Calculated properties

According to PBE+D3(BJ), a sheet of CdCl2 (space group R-3m) (1 layer) has a CBM depth below vacuum of 4.0 eV.
According to r2SCAN+rVV10, a sheet of 1T-HfS2 (space group P-3m1) (3 layers) has a CBM depth below vacuum of 5.2 eV.
At the DFT-r2SCAN level, the (11-20) facet of AsGaInSb (space group No. 156) (film thickness 10.7 Å) shows a CBM depth below vacuum of 3.9 eV.
At the DFT-r2SCAN level, the (100) facet of Ag2AsKO4 (space group No. 121) (film thickness 11.8 Å) shows a CBM depth below vacuum of 4.5 eV.
At the DFT-PBE level, a sheet of Bi4Sb4Se7STe4 (remark: doubtful) shows a CBM depth below vacuum of 4.6 eV.
According to DFT-PBE, the (11-20) facet of Ag2BrCl2Li (space group No. 156) (film thickness 3.8 Å) has a CBM depth below vacuum of 3.5 eV.
At the DFT-HSE06 level, a freestanding sheet of SSeZr shows a CBM depth below vacuum of 4.9 eV.
At the DFT (LDA) level, a (010) thin film of PbTe (roughly 8 Å in thickness, outermost Te sites occupied by S) shows a CBM depth below vacuum of 4.5 eV.
According to HSE06@PBE, a sheet of BiSbTe3 (space group P21/m) (2 layers) has a CBM depth below vacuum of 4.1 eV.
According to r2SCAN+rVV10, a freestanding sheet of BiGeSbTe4 (space group No. 160) (1 monolayer) (remark: doubtful) has a CBM depth below vacuum of 4.2 eV.
According to DFT (LDA), a sheet of Janus PtSSe (space group P3m1) (2 layers) (remark: doubtful) has a CBM depth below vacuum of 5.6 eV.
According to DFT-r2SCAN, the (100) surface of AlGa2N3 (space group Imm2) (9.5 Å film) has a CBM depth below vacuum of 3.5 eV.
According to SCAN, a freestanding sheet of SSeW (space group No. 160) (4L) (remark: doubtful) has a CBM depth below vacuum of 3.4 eV.
According to DFT-PBE, the (100) facet of CdPbTe2 (space group No. 31) (film thickness 4.6 Å) has a CBM depth below vacuum of 4.1 eV.
According to SCAN, the (11-20) facet of Cl2CsNa (space group No. 166) (film thickness 8.9 Å) has a CBM depth below vacuum of 1.1 eV.
According to PBE0@PBE, the (010) surface of Ga3P2As (space group Cm) (5.8 Å film) has a CBM depth below vacuum of 4.4 eV.